compound & space group & system & theory & remark & result \\
\hline
(101)-oriented alpha-cristobalite SiO$_{2}$ with a silanol number of 4.9 OH/nm2 (all single silanols) & - & reaction O-Zr(NEtMe)3* + OH → O-Zr(NEtMe)2(NMeCHMe)* + H2O (hydrogen abstraction by a radical; following O-H* + Zr(NEtMe)4 → O-Zr(NEtMe)3* + HNEtMe; the grafted Zr is bonded to one O and one OH of the surface), simulation cell of area 1.63 nm² & RPBE//r2SCAN+rVV10 & not checked against measurements & reaction energy (from the separated reactants to the separated products) -1.55 eV \\
wurtzite GaN & P63mc & Cd on Ga's site next to P on N's site, in its lowest form at each charge & DD-r2SCAN & not checked against measurements & relaxation volume (charge 0) 20.9 Å³; slope of the formation energy with tensile biaxial strain in the (001) plane (charge 0) -366 meV/%; slope of the formation energy with tensile strain under uniaxial stress along [100] (charge 0, minimum over orientations) -182 meV/%; slope of the formation energy with tensile strain under uniaxial stress along [100] (charge 0, maximum over orientations) -94 meV/% \\
bare monoclinic ZrO2(001) & - & ordered monolayer of the thiol C4H10S (R-SH → RS* + H*, R = butyl, H* on a surface anion), 2.48 molecules per nm², 2 per cell & optB88-vdW on rev-vdW-DF2 geometries & not checked against measurements; the surface may rebuild to a lower form & reaction energy per molecule (from the uncoated surface and the gas, negative if favourable) -1.92 eV \\
aqueous reaction in which the HO$_{2}$⁻ anion oxidizes the germanium–silicon bond of the SiGe model cluster Ge(OH)$_{3}$-SiH$_{3}$ & - & microsolvated by 3 additional H2O, c(etchant) = 1 mol/L, oxidation in multiple steps & PBE0-D3(BJ)/SMD//B3LYP-D4 & this method missed its lab check; the change with temperature is unreliable; ωB97M-V's barriers for Ge and SiGe are far above those from measured etch rates & log10 of the Eyring rate per bond in s⁻¹ (80 °C, 1 mol/L of etchant) 3.3 \\
gas-phase abstraction Ir(EtCp)(CO)2 + Cl → Ir(cyclo[C(CHCH3)CHCHCHCH])(CO)2 + HCl & - & - & PW6B95-D3(BJ)//ωB97X-D3(BJ) & the same calculation in ωB97M-V missed its lab check on transition metals' reaction enthalpies & reaction enthalpy at 298 K -68.8 kJ/mol \\
a 2-atom Ti cluster on TiN(111), with a full layer of NH in the places of the next N & - & lowest form found, including any reaction with the surface & r2SCAN+rVV10 & it reacts with the surface, and a lower structure may well be missing; an idealized termination & net Hirshfeld spin moment on the cluster 0.0 μB \\
amorphous Si2N2O with 1.7 NH2, 3.4 OH and 3.4 NH per nm² & - & recoil ejection of H from the surface, kick along the outward normal to the H atom, which has 1 H-N bond to the surface and is outermost, 1.18 nm² cell at 0 K & HSE06 on r2SCAN geometries & not checked against measurements; a learned potential made the glass & frozen-atom removal energy (to take neutral H far away with every atom frozen) 5.11 eV \\
P on Si's site near the interface of SiO2 on the polar faces of 4H-SiC & - & 2.3 Å into the amorphous SiO2 from interface 2, the C face, (000-1), of 4H-SiC against SiO2, at a site bonded to 1 C + 3 O & TASK & one site in one model; shallow levels aren't counted; its depth differs with its charge & stable charge with the Fermi level at the VBM of 4H-SiC 1 e; stable charge with the Fermi level at the CBM of 4H-SiC -1 e \\
one H atom captured in an O vacancy in a-GaSnZnO_x (Ga:Sn:Zn = 1:2:4) & - & 6 electron-trapping sites sampled, Fermi level at the CBM & r²SCAN & a learned potential made the glass; not checked against measurements & share of sites whose stable charge is +1 100 % \\
Co(acac)3/SiHCl$_{3}$/H$_{2}$ thermal ALD process for CoSi$_{2}$ on CoSi$_{2}$(110) with mixed Co/Si termination & - & doses: 10 Pa for 2 s then 100 Pa for 10 s then 100 Pa for 10 s, with 5 s purges, acac: acetylacetonate & a mean-field microkinetic model on RPBE//rev-vdW-DF2 (worse than guessing on published processes) & this model missed its lab check; the model has no sink for the precursor's carbon, so any that stays limits growth; some by-products' volatility is assumed; saturation is unsure, as dense layers rebuild the surface; etching; that may be false, as this functional puts deposition too far uphill; etching may be this functional's error & net Co growth per cycle (400 °C) -0.20 atoms/nm²; net Si growth per cycle (400 °C) -0.39 atoms/nm² \\
hafnium silicate & I4$_{1}$/amd, No. 141 & Cd-on-Si substitution, under the most favourable growth conditions for the dopant, Δμ_Cd = -1.51 eV and Δμ_Si = -7.1 eV relative to the elemental phases & r2SCAN with HSE06 band edges + a polaron self-interaction correction & not converged with the cell's size; not checked against measurements & formation energy with Fermi level at valence band top (charge -1) 7.88 eV \\
boundary diffusion of S along the commensurate (coincidence) Cu(111)/3C-SiC(111) interface, Si termination & - & 13:9 lattice match, 13.9° rotation, strains of -1.4% and -1.4% in SiC & r²SCAN & this method missed its lab check; an idealized interface; may depend on the cell's width & migration barrier of the S interstitial or interstitialcy (along [-101]) 1.31 eV; migration barrier of the S interstitial or interstitialcy (along [1-21]) 1.31 eV \\
the reaction Ir(Me-amd)(CO)* → Ir(Me-amd)* + CO* on Si-terminated IrSi(011) (axes b < a < c) precovered with 15.3 Si per nm² & - & 1.57 nm² cell, Me-amd: N,N'-dimethylacetamidinate & optB88-vdW//rev-vdW-DF2 & the same calculation in rev-vdW-DF2 missed its lab check on clean surfaces' barriers; the surface itself rearranges; the layer is metastable & activation barrier from the adsorbed reactant 0.90 eV; energy of the transition state less that on the clean surface, both relative to the gas -0.90 eV \\
tetragonal SrTiO3 & I4/mcm & Au on Ti's site, net spin 0 μB at charge +1 and 1 μB at charge 0 & DD-r2SCAN & one charge is never the lowest (negative U); depends on the cell's size; may include a distortion of the host itself & mass-weighted displacement ΔQ between the charge states (+1/0) 2.93 amu^½ Å; largest displacement of an atom between the charge states (+1/0) 0.24 Å \\
titanium disilicide & Cmcm, No. 63 & vanadium-on-Si substitution, most stable of the symmetry-inequivalent sites & r²SCAN & not checked against measurements & solution energy (against bulk V and bulk Si) 0.47 eV \\
wurtzite aluminum nitride & P6$_{3}$mc, No. 186 & pair made of a Zn-on-Al substitution and a Li-on-Al substitution, charge -1, spin 1, about Cs symmetry, nucleus: Li with 4 N at 1.92 to 2.23 Å, part of the defect, 2.23 Å from the atom with the most spin & HSE06 & - & principal ⁷Li hyperfine value (smallest in size) 0.89 MHz; principal ⁷Li hyperfine value (middle in size) -1.72 MHz; principal ⁷Li hyperfine value (largest in size) -5.68 MHz \\
palladium monosilicide & Pnma, No. 62 & unsupported (010) film with a thickness of 0.69 nm, made, 4-layer slab & r²SCAN & - & density of states at the Fermi level 0.288 states/(eV atom) \\
hafnium oxide & Pca2$_{1}$, No. 29 & pair made of an interstitial H atom and a Ti-on-Hf substitution, charge 0, spin 1/2, about C1 symmetry, nucleus: H with 1 O at 0.97 Å, 1 Ti at 2.30 Å and 1 Hf at 2.43 Å, part of the defect, 2.3 Å from the atom with the most spin & r2SCAN on HSE06 geometries & the electron may be partly the host's own & isotropic ¹H hyperfine coupling a 4.22 MHz; axial ¹H hyperfine coupling b (A∥ = a + 2b) 6.77 MHz; net spin on the atom (in its Voronoi cell) 0.011 electrons \\
LiNbO3-type lithium tantalate & - & Ni-on-Li substitution & DD-RSH-CAM & this charge state isn't settled & distance from the Ni atom to its nearest neighbour, O (charge +3) 2.02 Å; displacement of the Ni atom from the lattice site (charge +3) 0.10 Å; distance from the Ni atom to its nearest neighbour, O (charge +2) 1.96 Å; displacement of the Ni atom from the lattice site (charge +2) 0.21 Å; distance from the Ni atom to its nearest neighbour, O (charge +1) 2.07 Å; displacement of the Ni atom from the lattice site (charge +1) 0.19 Å \\
amorphous InGaO_x (In/Ga = 1/1) & - & Ga atom (bonded to 4 O; 3.33 Å from the defect) at an O vacancy holding one H (charge -1; as H on metal; the missing O was bonded to 3 In and 1 Ga; nearest metals In at 1.6 Å, Ga at 1.7 Å, In at 2.4 Å, In at 2.4 Å and Ga at 3.6 Å) & r²SCAN & not checked against measurements; a learned potential made the glass; metals trap two of the electrons, and in HSE06 such forms are almost never as stable as charge +1; without the cell's charged background, about 0.2 eV higher per unit of positive charge; with the core hole its sign may differ & initial-state Ga 1s binding-energy shift (relative to its element's mean in the defect-free film) -0.13 eV; initial-state Ga 1s binding-energy shift (relative to the same atom without the defect) -0.12 eV \\
beta-Ga2O3 & C2/m & Ca on Ga's site next to In on Ga's site, charge 0, spin 1/2, on the Ga site with 6 O at a mean 2.00 Å and the Ga site with 6 O at a mean 2.00 Å, about C1 symmetry, nucleus: Ga with 4 O at 1.81 to 1.90 Å, 1.9 Å from the atom with the most spin & DD-PBE0 on HSE06 geometries & - & quadrupole coupling eQVzz/h of ⁶⁹Ga 36.6 MHz; net spin on the atom (in its Voronoi cell) -0.005 electrons \\
niobium carbide & Fm-3m, No. 225 & Bi-on-Nb substitution & r²SCAN & - & Bader charge of Bi 1.47 e; magnetic moment of Bi 0 μB; relaxation volume 9.6 Å³; shortest Bi-C distance 2.34 Å \\
wet-etch step in which HF in water breaks the Ge-Si bond of the SiGe cluster model GeH$_{2}$F-SiH$_{3}$ & - & 3 extra explicit H2O, [etchant] = 1 M, direct route, no adduct & DLPNO-CCSD(T)/CBS//B3LYP-D4 plus ωB97M-V/SMD solvation & this method missed its lab check; ωB97M-V's barriers for Ge and SiGe are far above those from measured etch rates & Gibbs energy barrier at 25 °C (largest rise from the reactants or any minimum reached first) 174.3 kJ/mol; log10 of the Eyring rate per bond in s⁻¹ (25 °C, 1 mol/L of etchant) -17.7 \\
the reaction H2O2* → 2 OH* on Ir(111) precovered with 1.9 (EtCp) per nm² & - & 1.61 nm² cell & RPBE//rev-vdW-DF2 & not checked against measurements & reaction energy (each species adsorbed separately) -2.13 eV \\
the reaction Rh(CH2CHCH2)(CO)2* → Rh(CH2CHCH2)(CO)* + CO* on Rh(211) precovered with 7.5 CO per nm² & - & 1.07 nm² cell & RPBE//rev-vdW-DF2 & it binds differently on the clean surface & energy of the transition state less that on the clean surface, both relative to the gas 3.86 eV \\
MoOF$_{4}$* on Al-precovered Mo(110), 14.3 Al nm⁻² & - & A = 1.12 nm² & RPBE//rev-vdW-DF2 & the same calculation in rev-vdW-DF2 missed its lab check on clean surfaces; an adsorbed state may be short-lived; it may split as it lands & adsorption energy (negative if bound) -1.93 eV; change in adsorption energy from the clean surface (positive if weaker) 0.08 eV \\
Si$_{2}$H$_{6}$ adsorbed on freestanding monolayer h-BN & - & molecularly adsorbed at 0.74 per nm² & r2SCAN+rVV10 & some Bader basins are ill defined & net Bader charge on the adsorbate 0.00 e \\
diamond-cubic germanium & - & pair made of N at a substitutional site and B at a substitutional site, spin-polarized, total moment 2 μB at charge state -2 and 1 μB at charge state -3 & HSE06 & one charge is never the lowest (negative U); the spin is unsure; a lower electronic state was found; it has rearranged away from the named sites; the pair isn't bound at some charges; such energies were too low in their lab check & vertical photoionization energy (electron release from charge -3) 0.35 eV; vertical emission energy if radiative (hole capture at charge -3) 0.44 eV; vertical photoionization energy (hole release from charge -2) 0.78 eV \\
surface reaction AlH(CH$_{3}$)$_{2}$* → Al(CH$_{3}$)$_{2}$* + H* over Al$_{3}$Sc(111) (Al/Sc termination) at an acac coverage of 2.5 per nm² & - & 2.03 nm² cell, acac: acetylacetonate & r2SCAN+rVV10//rev-vdW-DF2 & this method puts whole depositions too far uphill & reaction energy (each species adsorbed separately) -0.82 eV \\
amorphous Ga-Zn oxide (Ga:Zn = 1:1) & - & Ga atom (neighbours O at 1.86, 1.87 and 2.06 Å; nearest metal Ga at 3.01 Å; 1.84 Å from the defect) with the most spin in its sphere at an O vacancy holding one H (charge 0; as H on metal; the missing O was bonded to 2 Ga and 1 Zn; nearest metals Ga at 1.8 Å, Ga at 1.8 Å, Ga at 3.5 Å, Zn at 3.6 Å and Zn at 3.6 Å) & LAK on r2SCAN geometries & a learned potential made the glass; this form is never the stable one in HSE06 & net s spin on the atom (in its PAW sphere) 0.223 electrons; net p spin on the atom (in its PAW sphere) 0.112 electrons; net d spin on the atom (in its PAW sphere) -0.004 electrons \\
amorphous In-Ga oxide (In:Ga = 1:2) & - & Ga atom (bonded to 6 O; 3.73 Å from the defect) at an O vacancy holding one H (charge +1; as H on metal; the missing O was bonded to 2 In and 1 Ga; nearest metals Ga at 1.9 Å, In at 2.7 Å, Ga at 3.0 Å, Ga at 3.2 Å and In at 3.2 Å) & r²SCAN & not checked against measurements; a learned potential made the glass; without the cell's charged background, about 0.2 eV higher per unit of positive charge; with the core hole its sign may differ & initial-state Ga 1s binding-energy shift (relative to its element's mean in the defect-free film) -0.24 eV; initial-state Ga 1s binding-energy shift (relative to the same atom without the defect) -0.12 eV \\
Zn$_{7}$MgSe$_{8}$ & F-43m, No. 216 & K-on-Zn substitution, ordered alloy, Wyckoff position 4b, coordinated by 4 Se at an average distance of 2.47 Å & DD-RSH-CAM & a lower state may be missing; this method missed its lab check on levels & zero phonon line (electron capture at charge 0) 2.36 eV; relaxation energy (electron capture at charge 0) 0.26 eV; mean phonon energy (electron capture at charge 0) 19 meV; lower bound on the Huang Rhys factor (electron capture at charge 0) 13.2; classical barrier to nonradiative capture (electron capture at charge 0) 4.30 eV; emission peak if radiative (electron capture at charge 0) 2.10 eV \\